DFT results

Crystal; Case; Functional; Remark; Result
low-density a-InGaZnO₄ (ρ = 5.53 g/cm³); O atom (bonded to 2 In and 1 Ga at 1.81 to 2.11 Å), defect-free, quenched sample 3; LAK on r²SCAN geometries; "such values missed their lab check; a learned potential made the glass"; C_Q (e²qQ/h) of ¹⁷O 3.28 MHz
amorphous In-Ga-Zn oxide (In:Ga:Zn = 10:1:1); "O atom (bonded to 2 In and 1 Ga; 3.73 Å from the defect) at interstitial H (charge -1; as a hydroxyl; nearest metals In at 2.4 Å, In at 2.5 Å, In at 2.6 Å, In at 2.9 Å and In at 3.1 Å)"; r²SCAN; "such values missed their lab check; a learned potential made the glass; it may ionize in a larger cell; metals trap two of the electrons, and in HSE06 such forms are almost never as stable as charge +1"; "C_Q (e²qQ/h) of ¹⁷O 4.71 MHz; asymmetry η_Q of the quadrupole coupling tensor 0.28"
amorphous 4:2:3 indium-gallium-zinc oxide; "O atom (bonded to 2 In and 2 Zn; 3.13 Å from the defect) at an O vacancy holding one H (charge +1; as H on metal; the missing O was bonded to 2 In and 1 Ga; nearest metals Ga at 1.7 Å, In at 2.2 Å, In at 2.3 Å, Zn at 2.7 Å and Zn at 3.5 Å)"; HSE06 on r²SCAN geometries; "such values missed their lab check; a learned potential made the glass"; C_Q (e²qQ/h) of ¹⁷O -2.19 MHz
amorphous In-Ga-Zn oxide (In:Ga:Zn = 3:1:2); O atom (bonded to 1 In, 2 Ga and 1 Zn at 1.87 to 2.63 Å), defect-free, quenched sample 4; r²SCAN; "such values missed their lab check; a learned potential made the glass"; "C_Q (e²qQ/h) of ¹⁷O 4.27 MHz; asymmetry η_Q of the quadrupole coupling tensor 0.35"
amorphous Ga₂O₃; "O atom (bonded to 3 Ga; 1.85 Å from the defect) at interstitial H (charge -1; as a hydroxyl; nearest metals Ga at 2.4 Å, Ga at 2.5 Å, Ga at 2.5 Å, Ga at 2.6 Å and Ga at 2.9 Å)"; LAK on r²SCAN geometries; "such values missed their lab check; a learned potential made the glass; metals trap two of the electrons, and in HSE06 such forms are almost never as stable as charge +1"; C_Q (e²qQ/h) of ¹⁷O 3.92 MHz
amorphous 1:4:1 indium-gallium-zinc oxide; O atom (bonded to 1 In, 1 Ga and 1 Zn at 1.83 to 2.11 Å), defect-free, quenched sample 1; LAK on r²SCAN geometries; "such values missed their lab check; a learned potential made the glass"; C_Q (e²qQ/h) of ¹⁷O 4.82 MHz
amorphous 1:3:6 indium-gallium-zinc oxide; O atom (bonded to 1 In, 2 Ga and 1 Zn at 1.84 to 2.11 Å), defect-free, quenched sample 3; r²SCAN with semicore states; "such values missed their lab check; a learned potential made the glass"; C_Q (e²qQ/h) of ¹⁷O 3.12 MHz
amorphous 1:1:2 indium-gallium-zinc oxide; "O atom (bonded to 2 Ga and 1 Zn; 3.07 Å from the defect) at interstitial H (charge -1; as H on metal; nearest metals Zn at 1.7 Å, In at 2.1 Å, Zn at 2.3 Å, Ga at 2.6 Å and In at 3.2 Å)"; r²SCAN; "such values missed their lab check; a learned potential made the glass; usually not the lowest form at this charge"; "C_Q (e²qQ/h) of ¹⁷O 5.96 MHz; asymmetry η_Q of the quadrupole coupling tensor 0.36"
amorphous 5:1:6 indium-gallium-zinc oxide; "O atom (bonded to 2 In and 1 Zn; to 2 In and 2 Zn without the defect; 2.27 Å from the defect) at an O vacancy (charge 0; the missing O was bonded to 1 In, 1 Ga and 1 Zn; nearest metals Zn at 1.5 Å, Ga at 1.7 Å, In at 2.7 Å, Zn at 3.2 Å and Zn at 3.4 Å)"; r²SCAN; "such values missed their lab check; a learned potential made the glass; it may ionize in a larger cell"; "C_Q (e²qQ/h) of ¹⁷O 4.59 MHz; asymmetry η_Q of the quadrupole coupling tensor 0.62"
amorphous 2:1:1 indium-gallium-zinc oxide; "O atom (bonded to 3 In and 1 Zn; 3.37 Å from the defect) at an O vacancy (charge 0; the missing O was bonded to 1 In, 1 Ga and 2 Zn; nearest metals In at 1.5 Å, Ga at 1.8 Å, Zn at 1.8 Å, Zn at 2.8 Å and Ga at 3.7 Å)"; LAK on r²SCAN geometries; "such values missed their lab check; a learned potential made the glass"; C_Q (e²qQ/h) of ¹⁷O 1.72 MHz
amorphous In-Ga-Zn oxide (In:Ga:Zn = 1:1:4); O atom (bonded to 1 Ga and 3 Zn at 1.85 to 2.03 Å), defect-free, quenched sample 4; r²SCAN; "such values missed their lab check; a learned potential made the glass"; "C_Q (e²qQ/h) of ¹⁷O -3.26 MHz; asymmetry η_Q of the quadrupole coupling tensor 0.62"
amorphous In-Ga oxide (In:Ga = 3:1); "O atom (bonded to 3 In and 1 Ga; 3.91 Å from the defect) at an O vacancy (charge +2; the missing O was bonded to 4 In and 1 Ga; nearest metals Ga at 2.2 Å, In at 2.2 Å, In at 2.4 Å, In at 2.5 Å and In at 2.6 Å)"; HSE06 on r²SCAN geometries; "such values missed their lab check; a learned potential made the glass; includes a lasting rearrangement of the glass; the sign means little, as η is near 1"; C_Q (e²qQ/h) of ¹⁷O 3.34 MHz
amorphous In-Ga oxide (In:Ga = 1:2); "O atom (bonded to 1 In and 2 Ga; 3.24 Å from the defect) at interstitial H (charge +1; as a hydroxyl; nearest metals Ga at 2.5 Å, Ga at 2.5 Å, Ga at 2.7 Å, Ga at 3.3 Å and Ga at 3.5 Å)"; HSE06 on r²SCAN geometries; "such values missed their lab check; a learned potential made the glass"; C_Q (e²qQ/h) of ¹⁷O 5.41 MHz
non-crystalline Ga-Zn oxide of metal composition Ga:Zn = 1:5; "O atom (bonded to 3 Zn; 3.05 Å from the defect) at an O vacancy (charge 0; the missing O was bonded to 4 Zn; nearest metals Zn at 1.5 Å, Zn at 1.7 Å, Zn at 2.0 Å, Zn at 2.1 Å and Zn at 2.8 Å)"; HSE06 on r²SCAN geometries; "such values missed their lab check; a learned potential made the glass"; C_Q (e²qQ/h) of ¹⁷O 5.01 MHz
amorphous 4:1:1 indium-gallium-zinc oxide; "O atom (bonded to 3 In and 1 Zn; 3.86 Å from the defect) at interstitial H (charge -1; as H on metal; nearest metals In at 1.8 Å, In at 2.1 Å, Zn at 2.2 Å, Zn at 2.8 Å and Ga at 3.0 Å)"; r²SCAN; "such values missed their lab check; a learned potential made the glass; the structure isn't a minimum in HSE06; usually not the lowest form at this charge"; "C_Q (e²qQ/h) of ¹⁷O -2.03 MHz; asymmetry η_Q of the quadrupole coupling tensor 0.32"
non-crystalline In-Zn oxide of metal composition In:Zn = 1:2; "O atom (bonded to 3 In and 1 Zn; to 2 In and 1 Zn without the defect; 2.76 Å from the defect) at an O vacancy holding one H (charge +1; as H on metal; the missing O was bonded to 2 In and 2 Zn; nearest metals Zn at 2.0 Å, Zn at 2.1 Å, In at 2.1 Å, In at 2.4 Å and Zn at 3.4 Å)"; LAK on r²SCAN geometries; "such values missed their lab check; a learned potential made the glass"; C_Q (e²qQ/h) of ¹⁷O 3.28 MHz
amorphous 2:2:1 indium-gallium-zinc oxide; "O atom (bonded to 2 In and 1 Ga; 3.40 Å from the defect) at interstitial H (charge +1; as a hydroxyl; nearest metals Ga at 2.5 Å, Zn at 2.6 Å, In at 2.8 Å, In at 2.8 Å and In at 3.0 Å)"; LAK on r²SCAN geometries; "such values missed their lab check; a learned potential made the glass"; C_Q (e²qQ/h) of ¹⁷O 4.51 MHz
amorphous 1:2:1 indium-gallium-zinc oxide; O atom (bonded to 2 In and 1 Ga at 1.83 to 2.13 Å), defect-free, quenched sample 2; r²SCAN; "such values missed their lab check; a learned potential made the glass"; "C_Q (e²qQ/h) of ¹⁷O 5.10 MHz; asymmetry η_Q of the quadrupole coupling tensor 0.58"
non-crystalline In-Zn oxide of metal composition In:Zn = 1:3; "O atom (bonded to 3 In and 1 Zn; 3.85 Å from the defect) at interstitial H (charge -1; as a hydroxyl; nearest metals Zn at 2.2 Å, Zn at 2.4 Å, Zn at 2.4 Å, Zn at 2.4 Å and Zn at 2.4 Å)"; LAK on r²SCAN geometries; "such values missed their lab check; a learned potential made the glass; it may ionize in a larger cell; metals trap two of the electrons, and in HSE06 such forms are almost never as stable as charge +1"; C_Q (e²qQ/h) of ¹⁷O 2.08 MHz
non-crystalline In-Ga oxide of metal composition In:Ga = 1:5; O atom (bonded to 2 In and 2 Ga at 1.95 to 2.24 Å), defect-free, quenched sample 2; LAK on r²SCAN geometries; "such values missed their lab check; a learned potential made the glass"; C_Q (e²qQ/h) of ¹⁷O 2.82 MHz
non-crystalline In-Zn oxide of metal composition In:Zn = 1:1; "O atom (bonded to 2 In and 1 Zn; to 2 In and 2 Zn without the defect; 3.33 Å from the defect) at an O vacancy (charge +2; the missing O was bonded to 1 In and 3 Zn; nearest metals Zn at 2.3 Å, Zn at 2.3 Å, Zn at 2.5 Å, In at 2.5 Å and Zn at 3.0 Å)"; LAK on r²SCAN geometries; "such values missed their lab check; a learned potential made the glass"; C_Q (e²qQ/h) of ¹⁷O 2.97 MHz
non-crystalline In-Zn oxide of metal composition In:Zn = 2:1; "O atom (bonded to 4 In; 3.21 Å from the defect) at an O vacancy holding one H (charge -1; as H on metal; the missing O was bonded to 3 In and 1 Zn; nearest metals Zn at 1.8 Å, In at 1.8 Å, In at 2.2 Å, Zn at 2.9 Å and In at 3.2 Å)"; HSE06 on r²SCAN geometries; "such values missed their lab check; a learned potential made the glass; it may ionize in a larger cell; metals trap two of the electrons, and in HSE06 such forms are almost never as stable as charge +1"; C_Q (e²qQ/h) of ¹⁷O -2.29 MHz
amorphous In₂O₃; O atom (bonded to 4 In at 2.22 to 2.47 Å), defect-free, quenched sample 4; LAK on r²SCAN geometries; "such values missed their lab check; a learned potential made the glass"; C_Q (e²qQ/h) of ¹⁷O -2.53 MHz
amorphous In-Ga-Zn oxide (In:Ga:Zn = 1:3:2); "O atom (bonded to 1 In and 3 Zn; to 1 In and 2 Zn without the defect; 2.73 Å from the defect) at interstitial H (charge -1; as H on metal; nearest metals In at 1.8 Å, Ga at 2.7 Å, Ga at 2.7 Å, Zn at 2.8 Å and Zn at 2.9 Å)"; r²SCAN; "such values missed their lab check; a learned potential made the glass; usually not the lowest form at this charge"; "C_Q (e²qQ/h) of ¹⁷O -2.59 MHz; asymmetry η_Q of the quadrupole coupling tensor 0.56"